Computed values

[HSE06] SrO2 in Cmcm, point defect Ba_Sr, 12.5% Ba substitution: computed widest gap near the Fermi level = 4.399 eV, computed gap between filled and empty levels = 4.399 eV
[HISS+SOC] (110) ordered Ba1.5Ca0.5Mg surface in P4/mmm, t_film = 9.0 Å (remark: doubtful: it includes the strain energy of another functional's geometry): surface energy = 0.40 J/m²
[HSE06] Y2CS in R-3m, point defect Cu_i^{0}, supercell of 28 atoms: computed widest gap near the Fermi level = 0.419 eV, computed gap between filled and empty levels = 0.000 eV
[PBEsol] La5Bi4Sb in Immm: volume = 34.9 Å³ per atom